Crystal  System  Theory  Remark  Estimated asymptotic outward kinetic energy of Ge for an initial recoil energy of 7.486 eV [eV]  Estimated asymptotic outward kinetic energy of Ge for an initial recoil energy of 7.741 eV [eV]  Estimated asymptotic outward kinetic energy of Ge for an initial recoil energy of 8.276 eV [eV]
Si0.5Ge0.5(100)-(2×1), with one H on each dimer atom, then modified (H replaced by F: 4.9 per nm²)  recoil ejection of Ge from the surface, kick along the outward normal to the Ge atom, which has 2 Ge-Si and 1 Ge-Ge bonds to the surface and lies 2.62 Å below the highest atom, 1.22 nm² cell at 0 K  r2SCAN molecular dynamics  not checked against measurements  0.30  0.75  1.54